Computed values

CuGaSe2(110) on BiAlO3(11-20) by r2SCAN+rVV10 with HSE06 band edges => E_v(CuGaSe2) - E_v(BiAlO3) 2.39 eV, E_c(CuGaSe2) - E_c(BiAlO3) 0.0781 eV